{"formula": "the reaction SiH2N(CH3)2* → SiHN(CH3)2* + H* on Si-terminated NiSi2(111)", "xc": "rev-vdW-DF2", "remark": "not checked against measurements", "reaction energy (each species adsorbed separately) [eV]": -0.11}
{"formula": "rhodium silicide", "sg": "No. 62", "case": "hop of a host Rh atom into an adjacent Rh vacancy, d = 3.01 Å, Δ(x, y, z) = (0, -0.5, 0.4) in fractional coordinates", "xc": "r²SCAN + a wind-force scattering model", "remark": "this method missed its lab check; may be far off, as the crystal has few carriers; its sign is often wrong in transition metals", "electron-wind coefficient K, the wind's effective charge times the resistivity (negative if pushed along the electron flow) (current along the jump) [μΩ cm]": 43, "electron-wind coefficient K, the wind's effective charge times the resistivity (negative if pushed along the electron flow) (current along b) [μΩ cm]": -205, "electron-wind coefficient K, the wind's effective charge times the resistivity (negative if pushed along the electron flow) (current along c) [μΩ cm]": 131}